First-principles data

Compound & Case & Theory & Remark & Mo 3d5/2 BE (vs. E_F, one-point calibration to experiment) [eV] & Mo 3d5/2 chemical shift referenced to the substrate's own Mo 3d5/2 line [eV] \\
\hline
adsorbate-free Mo(110) & surface Mo atom (bonded to 10 Mo, and to N of the adsorbate; 0.1 Å above the adsorbate-free surface's top heavy atom) beside intact adsorbed pyrrole, coverage 0.89 per nm² & RPBE ΔSCF on r2SCAN+rVV10 geometries & its lab check passed, but had no case like this & 227.88 & -0.02 \\